{"formula": "Pd3CuAu4", "sg": "Cmmm", "xc": "EAM (force field)", "atomic volume [Å³/atom]": 16}
{"formula": "Ru4Ni", "sg": "Immm", "case": "(001) surface, 13.1 Å film", "xc": "HISS", "D(E) averaged from about 0.2 eV below to about 0.2 eV above E_F [states/eV per atom]": 0.650}
{"formula": "Bi4TiHf3", "sg": "Pmmn, #59", "case": "Bi(Ti)^{0}, 32-atom supercell, elemental reference states", "xc": "r2SCAN+D3(BJ)-ATM", "remark": "doubtful: it includes the strain energy of another functional's geometry", "energy of formation [eV]": 1.7}
{"formula": "Ga6InP2As5", "sg": "Cm, #8", "xc": "mBEEF", "calculated largest E_g near the Fermi energy [eV]": 1.057, "calculated HOMO-LUMO gap [eV]": 1.057}
{"formula": "MoMg3N4(100) surface", "sg": "C2/m, #12", "case": "t_film = 9.0 Å", "xc": "AM05", "E_vac − E_VBM [eV]": 4.6}
{"formula": "ScPt5Zn4", "sg": "P4/mmm", "case": "(110) surface, 4.1 Å film", "xc": "r2SCAN meta-GGA", "work function [eV]": 4.6}
{"formula": "LiCl2(100) surface", "sg": "P-1, #2", "case": "t_film = 17.5 Å", "xc": "SG4", "E_vac − E_CBM [eV]": 4.2}
{"formula": "HgNaPS4", "sg": "I-4, #82", "xc": "GGA-PBEsol", "electron effective mass m* [m₀]": 0.43}
{"formula": "PdLi2Sb", "sg": "F-43m, #216", "case": "V(Li)^{0} (next to 4 Li and 4 Pd), 32-atom supercell, elemental reference states", "xc": "GGA-PBEsol", "energy of formation [eV]": 1.5}
{"formula": "In6NP3As2", "sg": "Cm, #8", "xc": "DFT-LDA", "remark": "doubtful: it includes the strain energy of another functional's geometry", "enthalpy of formation [eV per atom]": -0.1}
{"formula": "AuRb2Cs3Sb2", "sg": "R-3m, #166", "xc": "HSE06 hybrid DFT", "B_0 [GPa]": 15}
{"formula": "YLuO4(010) surface", "sg": "Cm, #8", "case": "t_film = 5.4 Å", "xc": "HSEsol+SOC", "E_vac − E_VBM [eV]": 4.7}
{"formula": "ScYSb2(11-20) surface", "sg": "P-3m1, #164", "case": "t_film = 12.6 Å", "xc": "r2SCAN+SOC", "remark": "doubtful: it includes the strain energy of another functional's geometry", "surface formation energy [J/m2]": 1.0}
{"formula": "Al2InScN4(11-20) surface", "sg": "P3m1, #156", "case": "t_film = 6.6 Å", "xc": "HSEsol", "E_vac − E_CBM [eV]": 3.0}
{"formula": "Ga2ZnPt2(100) surface", "sg": "P4/mbm, #127", "case": "t_film = 10.4 Å", "xc": "vdW-DF-C09", "D(E) averaged from about 0.2 eV below to about 0.2 eV above E_F [states/eV per atom]": 0.424}
{"formula": "Pb3SnSSe3", "sg": "Cm", "case": "(010) surface, 10.6 Å film", "xc": "HSE06 hybrid DFT", "calculated E_g [eV]": 1.1}
{"formula": "Zn3Hg2Cd3S8", "sg": "P3m1, #156", "case": "Zn(Hg)^{0} (site 2 of 2), 48-atom supercell, elemental reference states", "xc": "WC", "remark": "doubtful: it includes the strain energy of another functional's geometry", "energy of formation [eV]": -1.2}
{"formula": "AlAg3", "sg": "P-6m2, #187", "xc": "r2SCAN+SOC", "D(E) averaged from about 0.2 eV below to about 0.2 eV above E_F [states/eV per atom]": 0.186}
{"formula": "InScN2(010) surface", "sg": "Pmma, #51", "case": "t_film = 8.1 Å", "xc": "HSE06 hybrid DFT", "calculated minimum vertical band gap [eV]": 0.749}
{"formula": "Ga3Co2", "sg": "P-3m1, #164", "case": "Co(i)^{0}, Ga-rich environment, 30 atoms per supercell", "xc": "SevenNet-0 (machine-learned potential)", "energy of formation [eV]": 0.4}
{"formula": "Au2CsF7(001) surface", "sg": "C2/c, #15", "case": "t_film = 12.6 Å", "xc": "HISS+SOC", "E_vac − E_CBM [eV]": 4.8}
{"formula": "Al3As2Sb", "sg": "Pmn21, #31", "case": "Be(Al) (next to 4 As), on 1 of 12 sublattice sites", "xc": "HSE06 hybrid DFT", "remark": "doubtful", "substitution energy [eV]": 1.5}
{"formula": "RuLiRbF6(11-20) surface", "sg": "P312, #149", "case": "t_film = 10.6 Å", "xc": "HSE06 hybrid DFT", "calculated E_g [eV]": 1.9}
{"formula": "AuCsTe(001) surface", "sg": "Pmma, #51", "case": "t_film = 21.8 Å", "xc": "r2SCAN meta-GGA", "E_vac − E_VBM [eV]": 3.6}
{"formula": "Te2As2S", "sg": "C2/m, #12", "xc": "r2SCAN+D3(BJ)", "atomic volume [Å³/atom]": 25}
{"formula": "ZnCuLa4", "sg": "P4/mmm, #123", "case": "Cd(Cu), on 1 of 4 sublattice sites", "xc": "optB88-vdW", "D(E) averaged from about 0.4 eV below to about 0.4 eV above E_F [states/eV per atom]": 1.296}
{"formula": "SnBi2O5", "sg": "Cmc21, #36", "xc": "evGW@r2SCAN", "calculated E_g [eV]": 3.3}
{"formula": "Pb2AgLiCl6", "sg": "R3, #146", "case": "Ag(Pb)^{0} (site 1 of 2), 40-atom supercell, elemental reference states", "xc": "HSE06 hybrid DFT", "remark": "doubtful: it includes the strain energy of another functional's geometry", "energy of formation [eV]": 3.3}
{"formula": "Cu6Pd5Pt(010) surface", "sg": "Cmmm, #65", "case": "t_film = 12.6 Å", "xc": "r2SCAN meta-GGA", "remark": "doubtful", "D(E) averaged from about 0.2 eV below to about 0.2 eV above E_F [states/eV per atom]": 0.987}
{"formula": "ZrTaSeTe3", "sg": "P3m1", "xc": "DFT-LDA", "D(E) averaged from about 0.4 eV below to about 0.4 eV above E_F [states/eV per atom]": 0.457}
{"formula": "GaInZn2Zr4", "sg": "Cmmm, #65", "xc": "SOGGA", "remark": "doubtful: it includes the strain energy of another functional's geometry", "mixing enthalpy with respect to I4/mmm Zr2ZnIn and I4/mmm Zr2ZnGa [meV/atom]": 9.519}
{"formula": "YZrP2", "sg": "R-3m", "case": "(10-10) surface, 5.5 Å film", "xc": "HSE06 hybrid DFT", "calculated E_g [eV]": 0.0}